The reaction MoOCl4 → MoOCl3* + Cl* at a full inhibitor layer of butanethiol (bound by BuSH → C4H9S* + ½ H2; 6.1 per nm²) on clean (110) surface of tungsten (1.48 nm² cell, gas at 10 Pa) was studied in transition-state theory on rev-vdW-DF2//r2SCAN+rVV10 (remark: not checked against measurements; each molecule is taken to wait as the bound ion; from a constrained structure, not a true saddle; the adsorbed precursor is ionized, so this holds only at about one per cell; the inhibitors move aside, over an unknown barrier; the product can fall back, so it assumes a further step that takes 1 s; the top may be a constrained point on the way into the layer; with estimated vibrations), where its log10 of the net turnover frequency in s⁻¹ at 250 °C, neglecting competing reactions equals -14.8, its log10 of the net turnover frequency in s⁻¹ at 400 °C, neglecting competing reactions equals -11.5 and its log10 of the net turnover frequency in s⁻¹ at 550 °C, neglecting competing reactions equals -11.8.
Within transition-state theory on ωB97M-V//r2SCAN+rVV10, the reaction O-H* + Hf(NEtMe)4 → O-Hf(NEtMe)3* + HNEtMe (Hf(NEtMe)4 = tetrakis(ethylmethylamido)hafnium) at a full inhibitor layer of ethanol (bound by EtOH + OH* → C2H5O* + H2O; 5.9 per nm²) on amorphous HfO2 with 6.7 OH per nm² (1.19 nm² cell, gas at 10 Pa) (remark: not checked against measurements; a lower path may exist; crowded by its periodic images; from a constrained structure, not a true saddle; one patch of a glass that a learned potential made; the final products' energy is unknown; with estimated vibrations) is found to have a log10 of the net turnover frequency in s⁻¹ at 150 °C, neglecting competing reactions of -54.8, a log10 of the net turnover frequency in s⁻¹ at 250 °C, neglecting competing reactions of -45.7 and a log10 of the net turnover frequency in s⁻¹ at 350 °C, neglecting competing reactions of -39.5.
The reaction O-H* + Ru(EtCp)(NC4H4) → O-Ru(NC4H4)* + EtCpH (Ru(EtCp)(NC4H4) = (ethylcyclopentadienyl)(pyrrolyl)ruthenium) on OH-terminated a-MoO<sub>3</sub> (4.1 OH/nm²) as a model for molybdenum native oxide (1.46 nm² cell, gas at 10 Pa) was studied in transition-state theory on HSE06-D3(BJ)//r2SCAN+rVV10 (remark: r2SCAN+rVV10 missed its lab check on sticking probabilities; one patch of a glass that a learned potential made), where its log10 of the net turnover frequency in s⁻¹ at 150 °C, neglecting competing reactions equals -9.1, its log10 of the net turnover frequency in s⁻¹ at 250 °C, neglecting competing reactions equals -5.9, its log10 of the net turnover frequency in s⁻¹ at 350 °C, neglecting competing reactions equals -4.4 and its log10 of the net turnover frequency in s⁻¹ at 450 °C, neglecting competing reactions equals -3.4.
Within transition-state theory on optB88-vdW//r2SCAN+rVV10, the reaction HfCl4 → HfCl3* + Cl* at a full inhibitor layer of butanethiol (bound by BuSH → C4H9S* + ½ H2; 5.6 per nm²), less one molecule per cell, on clean (110) surface of copper (1.08 nm² cell, gas at 10 Pa) (remark: not checked against measurements; from a constrained structure, not a true saddle; the inhibitors move aside, over an unknown barrier; the top may be a constrained point on the way into the layer; with estimated vibrations) is found to have a log10 of the net turnover frequency in s⁻¹ at 150 °C, neglecting competing reactions of -10.4, a log10 of the net turnover frequency in s⁻¹ at 250 °C, neglecting competing reactions of -8.4 and a log10 of the net turnover frequency in s⁻¹ at 350 °C, neglecting competing reactions of -7.1.
The reaction CCTBA → Co2(CO)5(C6H10)* + CO (CCTBA = dicobalt hexacarbonyl tert-butylacetylene) on a-SiO<sub>2</sub> with an OH site density of 4.1 sites/nm² (1.45 nm² cell, gas at 10 Pa) was studied in transition-state theory on r2SCAN+rVV10 (remark: this method missed its lab check on sticking probabilities; an approximate top, which may be no true saddle; an unconfirmed saddle; one patch of a glass that a learned potential made; the saddle may be that of another motion; the slab has a lower form; with estimated vibrations), where its log10 of the net turnover frequency in s⁻¹ at 150 °C, neglecting competing reactions equals -9.4, its log10 of the net turnover frequency in s⁻¹ at 250 °C, neglecting competing reactions equals -7.8, its log10 of the net turnover frequency in s⁻¹ at 350 °C, neglecting competing reactions equals -6.6 and its log10 of the net turnover frequency in s⁻¹ at 450 °C, neglecting competing reactions equals -5.7.
Within transition-state theory on rev-vdW-DF2//r2SCAN+rVV10, the reaction [C6H6N]* + HfCp2Me2 → Me* + [C6H6N]Hf(C5H5)2Me* (HfCp2Me2 = bis(cyclopentadienyl)dimethylhafnium) at a full inhibitor layer of aniline (bound by aniline → C6H6N* + ½ H2; 1.9 per nm²) on clean (0001) surface of ruthenium (1.57 nm² cell, gas at 10 Pa) (remark: not checked against measurements; from a constrained structure, not a true saddle; the product can fall back, so it assumes a further step that takes 1 s; with estimated vibrations) is found to have a log10 of the net turnover frequency in s⁻¹ at 150 °C, neglecting competing reactions of 1.9, a log10 of the net turnover frequency in s⁻¹ at 250 °C, neglecting competing reactions of -1.3 and a log10 of the net turnover frequency in s⁻¹ at 350 °C, neglecting competing reactions of -3.4.
Within transition-state theory on optB88-vdW//r2SCAN+rVV10, the reaction [C3H4F3S]* + Ru(tmm)(CO)3 → [C3H4F3S]Ru(tmm)(CO)2* + CO (Ru(tmm)(CO)3 = tricarbonyl(trimethylenemethane)ruthenium) at a full inhibitor layer of CF3C2H4SH (bound by CF3C2H4SH → C3H4SF3* + ½ H2; 5.6 per nm²), less one molecule per cell, on TiN (100), bare (1.78 nm² cell, gas at 10 Pa) (remark: not checked against measurements; from a constrained structure, not a true saddle; its electronic state is in doubt; the final products' energy is unknown; with estimated vibrations) is found to have a log10 of the net turnover frequency in s⁻¹ at 150 °C, neglecting competing reactions of -49.2, a log10 of the net turnover frequency in s⁻¹ at 250 °C, neglecting competing reactions of -40.3 and a log10 of the net turnover frequency in s⁻¹ at 350 °C, neglecting competing reactions of -34.1.